Calculated properties

Calculations on an O atom (of a hydroxyl; neighbours In at 2.13 Å (which has 6 O), In at 2.13 Å (5 O); H at 0.972 Å; 0.97 Å from the defect) at interstitial H (charge +1; as a hydroxyl; nearest metals In at 2.6 Å, In at 2.7 Å, Zn at 2.8 Å, Zn at 3.0 Å and In at 3.1 Å) in low-density a-InGaZnO$_4$ (ρ = 5.53 g/cm³) with r2SCAN meta-GGA (remark: not checked against measurements; a learned potential made the glass; without the cell's charged background, about 0.2 eV higher per unit of positive charge; with the core hole its sign may differ) yield an initial-state contribution to the O 1s binding energy shift from the average over O atoms in the defect-free film of 1.23 eV and an initial-state oxygen 1s core-electron binding energy minus that of the same atom without the defect of 1.34 eV.